DFT results

According to r2SCAN, an O atom (neighbours Ga at 1.82 Å (which has 3 O), Zn at 1.92 Å (4 O), In at 2.24 Å (6 O); 1.96 Å from the defect) at an O vacancy (charge +1; the missing O was bonded to 1 Ga and 2 Zn; nearest metals Ga at 1.5 Å, Zn at 1.8 Å, Zn at 2.1 Å, Zn at 3.4 Å and Ga at 3.6 Å) in low-density a-InGaZnO4 model with ρ = 5.24 g·cm⁻³ (remark: a learned potential made the glass; this form is never the stable one in HSE06) has a s-orbital spin population in the atom's PAW sphere of 0.005 electrons and an α minus β p-electron population in the atom's PAW sphere of 0.064 electrons.